Simulation summary

| compound | symmetry | system | theory | remark | result |
|---|---|---|---|---|---|
| an isolated pair of neutral F and Lu atoms | - | lowest electronic state found, head-on collision, by centre-of-mass energy | scalar-relativistic Hartree-Fock | not checked against measurements | minimum approach distance at an energy of 1 eV 1.448 angstrom; minimum approach distance at an energy of 3 eV 1.403 angstrom; minimum approach distance at an energy of 10 eV 1.292 angstrom; minimum approach distance at an energy of 30 eV 1.120 angstrom; minimum approach distance at an energy of 100 eV 0.888 angstrom; minimum approach distance at an energy of 300 eV 0.688 angstrom |
| conversion of one adsorbed N₂H₄ to 2 adsorbed NH₂ species on the iridium (111) surface precovered by NH at an areal density of 7.8 per nm² | - | 1.03 nm² cell | RPBE//rev-vdW-DF2 | not checked against measurements; the layer rearranges into a higher form than its reference, and a lower one may exist | reaction energy with each species adsorbed separately -0.72 eV |
| bare Ru(0001) surface | - | (cyclopentadienyl)tris(dimethylamido)hafnium adsorbed on a full inhibitor layer of pyridine (bound by pyridine → pyridine*; 2.5 per nm²), 1.57 nm² cell, gas at 10 Pa | transition-state theory on rev-vdW-DF2//r2SCAN+rVV10 | not checked against measurements; with estimated vibrations | log10 of the equilibrium fractional coverage of the molecular (non-dissociated) precursor state at 250 °C, ignoring its reactions -8.3 |
| O at an interstitial site in amorphous In-Zn oxide (In:Zn = 5:1 at. ratio) | - | at a site where it rests at charge 0 as a peroxide ion, with O bonded to In at 2.26 Å, In at 2.33 Å, and O bonded to Zn at 2.06 Å, In at 2.29 Å, In at 2.36 Å | r2SCAN meta-GGA | a learned potential made the glass; not checked against measurements, and a related check on crystals missed; the RPA puts such levels lower in energy; one site in one model | trap depth Ec − Et (0/2−) 0.24 eV |
| a-InGaZnO₄ with OH coverage of 6.9 nm⁻² | - | C atom (in C6H17N2OZr; bonded to 3 H and C; one of 2 alike) of the adsorbed product of the step O-Zr(NEtMe)3* + H2O → O-Zr(NEtMe)2(OH)* + HNEtMe (earlier: Zr(NEtMe)4 binds at O-H and loses NEtMe as HNEtMe), coverage 0.86 per nm² | HSE06 ΔSCF on r2SCAN+rVV10 geometries | not checked against measurements; one small patch, and a learned potential made the glass; the surface is metastable, as it has a lower form; the product may have lower forms | core-level C 1s binding-energy shift (relative to C bonded to 3 H and C in gaseous Zr(NEtMe)4) -0.41 eV |
| monoclinic HfO₂ | P2₁/c | Ir-on-Hf substitution, net spin 3 μB at charge +2 and 2 μB at charge +1, in a metastable form at charge +1 | r2SCAN + one-dimensional multiphonon theory with HSE06 coupling | the spin is unsure; the host also self-traps holes; such values missed their lab check badly, and real capture can be far faster | hole-capture cross section of the +1 charge state at room temperature, direct multiphonon process 1.5e-18 cm² |
| NbPtSi | Pnma | r2SCAN structure, axes b < a < c | r2SCAN + Boltzmann transport with a constant mean free path | this method missed its lab check; the bands' parts of the mean Hall coefficient nearly cancel, so unequal scattering could change even its sign | normal Hall coefficient at 295 K (low field along a, negative for n-type conduction) -2.62 ×10⁻¹⁰ m³/C; initial slope dρ_H/dB of the ordinary Hall resistivity for B ∥ b at 295 K (negative if electron-like) -7.52 ×10⁻¹⁰ m³/C; ordinary part of the weak-field Hall coefficient at 295 K for H//c (RH < 0 if electron-like) 0.386 ×10⁻¹⁰ m³/C; orientation-averaged normal Hall coefficient at 295 K (low field, negative for n-type conduction) -3.25 ×10⁻¹⁰ m³/C |
| reaction AlH(Cp)* → Al(Cp)* + H* on Al/Sc-terminated Al3Sc(111) | - | - | rev-vdW-DF2 | - | Al-H separation at the saddle point for the dissociating bond 2.05 angstrom; abs(ν_imag) at the TS, rigid slab 333 cm-1; transition-state net Bader charge of the adsorbate -0.45 e; change in forward activation energy on including zero-point energy -0.08 eV |
| 4H-SiC | - | C–N complex (C_Si–N_C), 4H polytype, charge +1, Cs symmetry, local vibrational mode: the 2nd highest of 3 | PBEsol at r2SCAN's lattice | may lie within the host's longitudinal optical band | mode frequency (harmonic) 1010 cm-1 |
| an isolated pair of neutral Y and In atoms | - | lowest electronic state found, spin-unrestricted | scalar-relativistic CCSD(T) | unlike r2SCAN's | N↑ − N↓ at 1.8 Å separation 0.00 |
| Cu vacancy on Al/Cu-terminated θ-CuAl2(101) | - | top atoms shifted to the lowest form found in the cut's own cell | RPBE | not checked against measurements; this form of the face wouldn't be stable in equilibrium | effective formation energy with chemical potentials set by the stoichiometric bulk crystal at 300 °C 0.23 eV |
| CH₂CNH on Ni-terminated δ-Ni₂Si(100), axes b < a < c | - | - | rev-vdW-DF2 | - | zero-point energy change on adsorption (ΔZPE) 0.08 eV; net Bader charge of the adsorbate -0.23 e; work-function difference between the surface with and without the adsorbate, one adsorbate per 1.05 nm² -0.73 eV; largest harmonic frequency of the adsorbed species 3318 cm-1 |
| silylation channel of the gas-phase SiHCl₃ + Si₂H₆ reaction leading to SiH₃SiHCl₂ + SiH₃Cl | - | - | CCSD(T)//ωB97X-D3(BJ) | not checked against measurements | enthalpy barrier at 298 K with respect to the free reactants on the singlet potential energy surface 260.5 kJ mol⁻¹ |
| TiN(111) terminated by a full O overlayer where the next N plane would sit, with one H per three O | - | reaction O-H* + MoCl5 → O-MoCl4* + HCl at a full inhibitor layer of trimethoxy(propyl)silane (bound by Si(nPr)(OMe)3 + H* → SiC5H13O2* + CH4O; 1.8 per nm²), 1.62 nm² cell, gas at 10 Pa | transition-state theory on optB88-vdW//r2SCAN+rVV10 | not checked against measurements; each molecule is taken to wait as the bound ion; from a constrained structure, not a true saddle; with estimated vibrations | log10 of the backward rate constant (s⁻¹) at 400 °C 12.6; log10 of the reaction probability per surface collision at 400 °C 0.0 |
| the gas-phase dissociation [(InCl3)2]⁺ → InCl3⁺ + InCl3 | - | - | ωB97M-V//ωB97X-D3(BJ) | not checked against measurements | dissociation energy D_0 2.03 eV |
| Ga at the Cu(111)/Ru(0001) coincidence interface | - | one solute atom per 0.72 nm², matched at 13:12 surface cells, rotated by 16.1°, Ru strained by -2.7% and -2.7% | r2SCAN meta-GGA | this method missed its lab check; an idealized interface, with no sites tried inside the Ru; the conductor would break within itself first | solute-induced change in the work of separation per solute atom in the Rice-Wang model, solute on the Cu side after fracture (negative = embrittling) -0.17 eV; solute-induced change in work of separation, with the solute on the Cu side after fracture -0.04 J/m² |